Computed values

r²SCAN run on interstitial H near the interface of SiO2 on relaxed Si0.25Ge0.75(001), 0.6 Å into the Si0.25Ge0.75 from interface 2, bonded to 2 Si at charge +1, bonded to 1 Si at charge -1 (remark: one site in one model; shallow levels aren't counted; its rebonding leaves an atom further out short of a bond) finished: energetically favoured charge state with E_F at the top of the Si0.25Ge0.75 valence band = 1 e, favored charge state under n-type-limit conditions, E_F = E_C of Si0.25Ge0.75 = -1 e
DD-PBE0 on HSE06 geometries run on aluminium nitride, (Ca_Al + Zn_Al) complex, charge -1, spin 1/2, about Cs symmetry, nucleus: N with 4 Al at 1.86 to 1.91 Å, 2.79 Å from the atom with the most spin, mean of 2 alike (remark: the sign means little, as η is near 1) finished: ¹⁴N NQCC = -0.19 MHz
r2SCAN+rVV10 run on Cu/Ag(111) (single adatom, B step, triangular microfacet) (remark: this method missed its lab check on metal adatoms) finished: adsorption energy at the step foot, relative to the free atom (negative = bound) = -3.397 eV
r²SCAN run on self-trapped holes (a peroxide at charge +2) in amorphous InGaZnO4 (cooled at 270 K/ps), on atoms within a few Å of an O site at the top of the valence band, originally bonded to Zn at 1.94 Å, Zn at 1.99 Å, Zn at 2.00 Å, In at 2.22 Å, Fermi level at the conduction band minimum, against the perfect film (remark: a learned potential made the glass; not checked against measurements, and a related check on crystals missed; a single hole may be bound too weakly; one site in one model; includes a lasting rearrangement of the glass) finished: formation energy of the defect in the +1 charge state = 1.31 eV
HSE06 run on baddeleyite (zirconium oxide), (C_O + Y_Zr) complex, in its lowest form at each charge (remark: the supercell may bias an open shell's anisotropy; not checked against measurements) finished: strain derivative of the defect formation energy, dE_f/dε, for biaxial tension in the (001) plane, q = +2, E_F at the VBM = -139 meV/%, strain coefficient of the formation energy for uniaxial stress along [100], tension positive, charge state q = +2, E_F = VBM = -16 meV/%
r²SCAN run on ordered Hf0.5Zr0.5O2 in P21, Pt_Hf, an ordered alloy finished: nearest-neighbor Pt-O distance (charge state +2) = 1.89 Å, Pt displacement from the ideal lattice site, charge state +2 = 0.33 Å, nearest-neighbor Pt-O distance (charge state +1) = 1.93 Å, Pt displacement from the ideal lattice site, charge state +1 = 0.34 Å, nearest-neighbor Pt-O distance (charge state -2) = 1.98 Å, Pt displacement from the ideal lattice site, charge state -2 = 0.88 Å
RPBE//rev-vdW-DF2 run on the reaction AlH(CH3)2* → Al(CH3)2* + H* on Al-terminated RuAl(100) precovered with 1.9 chd per nm², 1.61 nm² cell, chd: 1,3-cyclohexadiene (remark: the program warned about an electronic state; the clean surface's cell may differ in width) finished: TS energy shift, covered minus clean surface, gas-referenced = 0.18 eV
binary-encounter-Bethe (BEB) theory on G0W0 levels//ωB97X-D3(BJ) run on gaseous TaI4, name: tantalum tetraiodide (remark: not checked against measurements) finished: electron-impact total ionization cross section (TICS) at 50 eV = 27.5 Å², electron-impact total ionization cross section (TICS) at 70 eV = 26.9 Å², electron-impact total ionization cross section (TICS) at 100 eV = 24.5 Å², electron-impact total ionization cross section (TICS) at 200 eV = 17.7 Å², electron-impact total ionization cross section (TICS) at 500 eV = 9.72 Å², electron-impact total ionization cross section (TICS) at 1000 eV = 5.73 Å²
r²SCAN run on vanadium disilicide in P6222, one N atom captured by the V monovacancy, N next to 4 Si (remark: rough, from a coarse k-mesh) finished: Ω_rel = 1.3 Å³
detailed balance with unit sticking on optB88-vdW//rev-vdW-DF2 run on CH3(ads) on Ni2Al3(10-11) with Al termination (remark: the same calculation in rev-vdW-DF2 missed its lab check on binding energies) finished: log₁₀ of the desorption rate coefficient in s⁻¹ at 200 °C = -11.3, log₁₀ of the desorption rate coefficient in s⁻¹ at 300 °C = -6.7, log₁₀ of the desorption rate coefficient in s⁻¹ at 400 °C = -3.4
optB88-vdW on rev-vdW-DF2 geometries run on uncoated hexagonal La2O3 (0001), ordered monolayer of the thiol C8H18S (R-SH → RS* + H*, R = octyl, H* on a surface anion), 4.99 molecules per nm², 2 per cell (remark: not checked against measurements; includes a rearrangement of the surface) finished: SAM formation energy per molecule vs the unfunctionalized surface and gas-phase precursor (negative if exothermic) = -1.66 eV
rev-vdW-DF2 run on O-precovered Mo(321) (10.8 O per nm²) with adsorbed Mo(C6H6)2, 1.67 nm² cell (remark: this method missed its lab check on clean surfaces; includes a transfer of charge that depends on the cell, and is probably overstated; an adsorbed state may be short-lived; it may split as it lands) finished: E_ad (negative = bound) = -1.48 eV
PBEsol run on Nb in Im-3m, Sn migration by the vacancy mechanism, path: the lowest for long-range travel, on Nb's site, paired with a vacancy of Nb (remark: an unconfirmed saddle) finished: migration barrier E_m = 0.78 eV
HSE06 run on monoclinic HfO2 in P21/c, Al on Hf's site next to W on Hf's site, in its lowest form at each charge (remark: the supercell may bias an open shell's anisotropy; its two charges lie on unlike sites or axes; not checked against measurements) finished: defect level E(0/-1) − E_v, hydrostatic strain with ΔV/V₀ = -1.5% = 3.908 eV, defect level E(0/-1) − E_v, hydrostatic strain with ΔV/V₀ = +1.5% = 3.824 eV, thermodynamic transition level ε(0/-1) relative to the valence band maximum under -2% biaxial strain in the (001) plane = 4.088 eV, thermodynamic transition level ε(0/-1) relative to the valence band maximum under +2% biaxial strain in the (001) plane = 3.679 eV, (0/-1) charge transition level above the VBM at -1% strain under uniaxial stress along [100] = 3.911 eV, (0/-1) charge transition level above the VBM at +1% strain under uniaxial stress along [100] = 3.803 eV
HSE06 run on adjacent Re-on-Mo and O-on-Se substitution pair in suspended monolayer 2H-MoSe2 (remark: not checked against measurements) finished: E_bind (> 0 is attractive) for neutral pair from neutral constituents = -0.07 eV
ωB97M-V/SMD//B3LYP-D4 run on transition state 4 for HF2⁻-mediated Zr-O bond scission in Zr(OH)3-OZr(OH)3, a cluster model of ZrO2, in aqueous solution, 1 further explicit water, etchant at 1 mol/L, a path on which the metal first binds the new group; at this point: Zr-O breaks finished: WBI of the Zr–O bond to the leaving group = 0.06, q_IAO(central Zr) = 1.82 e, partial charge on the leaving oxygen from intrinsic atomic orbital analysis = -0.86 e
HSE06 run on beta-Si3N4 in P63/m, B on Si's site next to C on Si's site, net spin 2 μB at charge +1 and 1 μB at charge 0, in a metastable form at charge +1 finished: mass-weighted structural difference ΔQ = (Σ m_i ΔR_i²)^½ between charge states +1 and 0 = 1.27 amu^½ Å, maximum atomic displacement between charge states +1 and 0 = 0.16 Å
transition-state theory with Eckart tunneling on ωB97M-V//ωB97X-D3(BJ) run on reaction of MoCl5 with CH3CH2OH to form Mo(CH3CH2O)Cl4 and HCl in the gas phase (remark: this method missed its lab check on rates) finished: log10 of the fraction of collisions leading to reaction at 100 °C (high-pressure limit) = -5.7, log10 of the fraction of collisions leading to reaction at 200 °C (high-pressure limit) = -5.7, log10 of the fraction of collisions leading to reaction at 300 °C (high-pressure limit) = -5.7, log10 of the fraction of collisions leading to reaction at 400 °C (high-pressure limit) = -5.7
r2SCAN on HSE06 geometries run on C-type yttrium(III) oxide, (H_i + H_i) complex, charge -1, spin 1/2, about C3 symmetry, nucleus: O with 4 Y at 2.26 to 2.35 Å and 1 H at 2.40 Å, 2.4 Å from the atom with the most spin, mean of 3 alike (remark: this charge is never the stable one) finished: C_Q(¹⁷O) = -1.22 MHz, net spin within the atom's Voronoi cell = 0.082 electrons
r2SCAN+rVV10 run on H/Si(110) (H-capped everywhere but the reacting site), gain peak (mostly the Si-H stretch of SiH bonded to three Si) in the infrared difference spectrum (after less before, reacting groups only, field normal to the surface, 20 cm-1 line width) of the step SiH3Cl(g) → SiH3* + Cl* (at two bonded surface atoms (bare Si and bare Si)), 1.3 nm² cell (remark: not checked against measurements; the product may have lower forms) finished: integrated absorption intensity A gained per cell, as for one IR line of equal height = 11 km/mol
r²SCAN run on amorphous In-Ga oxide (In:Ga = 2:1), Ga atom (bonded to 5 O; 3.17 Å from the defect) at interstitial H (charge -1; as H on metal; nearest metals In at 2.0 Å, In at 2.0 Å, Ga at 3.0 Å, Ga at 3.2 Å and In at 3.5 Å) (remark: such values missed their lab check; a learned potential made the glass; usually not the lowest form at this charge; includes a lasting rearrangement of the glass; the sign means little, as η is near 1) finished: ⁷¹Ga C_Q = -15.7 MHz, η (EFG) = 0.97
ωB97M-V//ωB97X-D3(BJ) run on gas-phase protonolysis Mo(N(CH3)2)4 + N2H4 → Mo(N(CH3)2)3(NH2NH) + HN(CH3)2 finished: transmission coefficient κ (Eckart tunneling, highest TS, 100 °C) = 2.8, transmission coefficient κ (Eckart tunneling, highest TS, 200 °C) = 1.9, transmission coefficient κ (Eckart tunneling, highest TS, 300 °C) = 1.5, transmission coefficient κ (Eckart tunneling, highest TS, 400 °C) = 1.4
r²SCAN run on amorphous oxide with a metal composition of In:Ga:Zn = 10:1:1, O atom (bonded to 3 In; 1.93 Å from the defect) at an O vacancy holding two H (charge +2; as one H on metal and a hydroxyl; the missing O was bonded to 3 In and 1 Ga; nearest metals Ga at 1.8 Å, In at 2.2 Å, In at 2.5 Å, In at 2.8 Å and In at 3.6 Å) (remark: such values missed their lab check; a learned potential made the glass; includes a lasting rearrangement of the glass; the sign means little, as η is near 1) finished: ¹⁷O quadrupole coupling C_Q (eQV_zz/h) = -4.45 MHz, η (EFG) = 0.94
TASK on r2SCAN geometries run on zinc-doped AlP (F-43m) with a dopant concentration of 7.6×10²⁰ atoms/cm³ (3.12% of the aluminum replaced), periodic array of neutral dopants, at the undoped r2SCAN lattice, no spin-orbit coupling (remark: not checked against measurements) finished: shift caused by doping in the lowest of the levels split from the top of the valence band = -0.465 eV, Bloch spectral weight of the lowest level of the split VBM = 9 %, E_v(doped) − E_v(undoped) for the second-lowest sublevel of the split edge = 0.137 eV, spectral weight carried by the second-lowest component of the split valence band maximum = 89 %
optB86b-vdW run on 1L-SnSe2 on polar 1L-Al2Se3 (α-In2Se3 type), 1×1 on 1×1 cells, the polar layer strained to fit, the polar layer's dipole away from SnSe2, which lies on its sixfold side (remark: not checked against measurements; sensitive to the choice of valence shells) finished: E_b = 20.35 meV/Å^2, interlayer distance between facing atomic planes = 3.070 Å
HSE06 run on dicopper oxide in Pn-3m, H_i, net spin 1 μB at charge 0 and 0 μB at charge -1, in a metastable form at charge -1 (remark: such barriers missed their lab check, and real ones can be far lower) finished: classical activation energy for electron capture at charge 0, from the CC diagram = 0.07 eV, nonradiative electron capture barrier in the Marcus approximation, charge state 0 before capture = 0.04 eV
HSE06 on r2SCAN geometries run on amorphous Ga-Zn oxide (Ga:Zn = 1:1), Ga atom (bonded to 4 O; 3.62 Å from the defect) at an O vacancy holding one H (charge -1; as H on metal; the missing O was bonded to 1 Ga and 3 Zn; nearest metals Zn at 1.7 Å, Zn at 1.9 Å, Ga at 2.2 Å, Zn at 2.6 Å and Ga at 3.2 Å) (remark: such values missed their lab check; a learned potential made the glass; metals trap two of the electrons) finished: ⁷¹Ga C_Q = 17.5 MHz
TASK run on B on Si's site near the interface of SiO2 on the polar faces of 4H-SiC, 1.5 Å into the 4H-SiC from interface 2, the C face, (000-1), of 4H-SiC against SiO2, at a site bonded to 4 C (remark: one site in one model; shallow levels aren't counted) finished: q(E_F = E_VBM), 4H-SiC = 1 e, equilibrium charge state at E_F = E_C in 4H-SiC = -1 e
r²SCAN run on nonpolar orthorhombic Pbcn polymorph of Hf0.5Zr0.5O2 at cation fractions of 3.12% Mg and 6.25% Ta, stress-free, one quasi-random Zr15Hf14Ta2MgO64 cell (remark: not checked against measurements) finished: calculated band-gap energy (counting any defect levels) = 4.66 eV
optB88-vdW on rev-vdW-DF2 geometries run on bare RuO2(110) surface, ordered monolayer of the alcohol C12H26O (R-OH → RO* + H*, R = dodecyl, H* on a surface anion), 3.4 molecules per nm², 2 per cell (remark: not checked against measurements; r2SCAN+rVV10's magnetism here may be an artefact; noisy by about 0.05 eV) finished: φ (uncoated substrate) = 5.75 eV
binary-encounter-Bethe (BEB) theory on G0W0 levels//ωB97X-D3(BJ) run on gaseous Si(NEtMe)(OMe)2, name: (ethylmethylamido)dimethoxosilicon (remark: not checked against measurements) finished: electron-impact total ionization cross section (TICS) at 50 eV = 22.6 Å², electron-impact total ionization cross section (TICS) at 70 eV = 24.1 Å², electron-impact total ionization cross section (TICS) at 100 eV = 23.6 Å², electron-impact total ionization cross section (TICS) at 200 eV = 18.9 Å², electron-impact total ionization cross section (TICS) at 500 eV = 11.2 Å², electron-impact total ionization cross section (TICS) at 1000 eV = 6.78 Å²
r2SCAN-D4/SMD//B3LYP-D4 run on breaking of the Si-O bond in a cluster model of SiO2, SiF3-OSi(OH)3, on reaction with HF in the aqueous phase, no further explicit waters, etchant at 1 mol/L, associative path (remark: this method missed its lab check) finished: free energy of the pre-reaction complex with respect to the isolated reactants at 25 °C = 5.4 kJ mol⁻¹, ΔG at 25 °C from the separated reactants to the first transition state (Si–F bond formation with hydrogen transfer) = 91.7 kJ mol⁻¹, free energy ΔG of the reaction intermediate referenced to infinitely separated reactants (adduct, 25 °C) = 11.7 kJ mol⁻¹, free energy of the product complex with respect to the isolated reactants at 25 °C = 11.5 kJ mol⁻¹